one N2 molecule on free-standing graphene with a six-atom hole (one ring) whose 6 rim atoms are replaced by N by HSE06-D3(BJ) on r²SCAN+rVV10 geometries (remark: r2SCAN+rVV10 missed its lab check on the few such cases measured; partly strain, at r2SCAN+rVV10's lattice constant) → saddle-point energy for passage through the sheet, referenced to the gas phase 0.34 eV, barrier to pass through the sheet from its deepest physisorption well 0.52 eV